First-principles data

HSE06 with spin-orbit coupling predicts that Sn2TeSe (Pm) has a k-space distance between the Weyl points nearest E$_{F}$ (HSE06) of 0.00 Å⁻¹ and a log₁₀ of the HSE06 free-electron density n (cm⁻³) at 300 K of 19.0. HSE06 with spin-orbit coupling gives Li3Sc5Te8 (R-3m) a k-space distance between the Weyl points nearest E$_{F}$ (HSE06) of 0.00 Å⁻¹ and a log₁₀ of the HSE06 free-electron density n (cm⁻³) at 300 K of 21.24. HSE06 with spin-orbit coupling predicts that Cu2HgSnTe4 (I-42m) has a k-space distance between the Weyl points nearest E$_{F}$ (HSE06) of 0.00 Å⁻¹ and a log₁₀ of the HSE06 free-electron density n (cm⁻³) at 300 K of 17.4.